Compound & Symmetry & Case & Functional & Result \\
\hline
Co3PtSi4 & No. 146 & shear strain of +3.6% between the [0001] and [1-100] directions & DFT-PBE & D(E) averaged from about 0.2 eV below to about 0.2 eV above EF 0.432 states/eV per atom; E(ε) − E(0) 3.524 meV/atom; shear stress τ 2.637 GPa \\
In4SeS3 & P3m1 & - & PET-OMAD-S+D3(BJ) (machine-learned potential) & elastic constant C44 12.88 GPa; ν_VRH 0.294 \\